DFT results

In3BP4 (space group No. 160) by PBEsol -> density of states within about 0.2 eV of the Fermi energy 0.035 states/eV per atom
Pt4CoAl5 (space group No. 123) by LDA -> density of states within about 0.2 eV of the Fermi energy 0.419 states/eV per atom, DOS spin polarization near EF -3.31 %, maximum atom-resolved spin moment 0.572 μB
TaCo4Au (space group No. 216) by PBEsol -> density of states within about 0.2 eV of the Fermi energy 1.467 states/eV per atom, DOS spin polarization near EF -59.39 %, Hill-averaged shear modulus GH 107.1 GPa, Hill-averaged Young's modulus 280.3 GPa, elastic tensor component C11 378.8 GPa, elastic tensor component C12 176.1 GPa
Mg2AgAl (space group No. 194) by WC -> density of states within about 0.2 eV of the Fermi energy 0.296 states/eV per atom
YbPt (space group No. 221), +1.2% biaxial strain in the (111) plane by MGGAC -> density of states within about 0.2 eV of the Fermi energy 0.294 states/eV per atom, average electron speed at the Fermi level 3.589 10⁵ m/s
cubic perovskite BaFeO3, +1.2% uniaxial strain along [001] by r2SCAN -> density of states within about 0.2 eV of the Fermi energy 0.130 states/eV per atom, DOS spin polarization near EF 72.47 %, maximum atom-resolved spin moment 3.458 μB, elastic strain energy 0.739 meV atom⁻¹, uniaxial stress (+ tensile, − compressive) 1.894 GPa
WCo4Cu (space group F-43m) by LDA -> density of states within about 0.2 eV of the Fermi energy 1.011 states/eV per atom
2H-NbS2, +2.25% biaxial strain in the (0001) plane, other dimensions held by N12 -> density of states within about 0.2 eV of the Fermi energy 1.023 states/eV per atom